DFT results

Task: estimate the rev-vdW-DF2 result for CH3CNCH3 adspecies on the Al termination of Ni2Al3(10-11).
Answer: shortest bond from adsorbate C to surface Al 2.02 Å, shortest bond from adsorbate N to surface Al 1.95 Å, C-C bond length within the adsorbate 1.53 Å and longest C-N bond length within the adsorbate 1.51 Å